1. VRu2 in Immm, +0.8% biaxial strain in the (100) plane: OFR2 volume 13.5 Å³/atom
2. CsInI2 in R-3m: LAK volume 52.6 Å³/atom